TiNi₃Zn₂ (110) [P4/mmm], t_film = 5.8 Å
functional: GAM
density of states within about 0.2 eV of the Fermi level: 0.610 states/eV per atom

Ru₂Si (001) [C2/m], t_film = 21.7 Å
functional: PBEsol
density of states within about 0.2 eV of the Fermi level: 0.698 states/eV per atom